Cu$_{2}$RuY$_{4}$Zn(11-20) surface (space group R-3m, #166), 7.3 Å thick | PBEsol | calculated bandgap: 0.0 eV
BiLu$_{2}$O$_{2}$(101) surface (space group I4/mmm, #139), 3.6 Å thick | HSE06 | calculated bandgap: 0.0 eV [experimental value: bulk BiLu2O2 (ThCr2Si2 type, I4/mmm): band gap 0 eV (a metal, no gap)]
CSc$_{3}$(11-20) surface (space group R-3m, #166), 9.8 Å thick | HISS | calculated bandgap: 0.0 eV
MoW$_{2}$(001) surface (space group Cmcm, #63), 4.5 Å thick | PBEsol+DMFT | calculated bandgap: 0.0 eV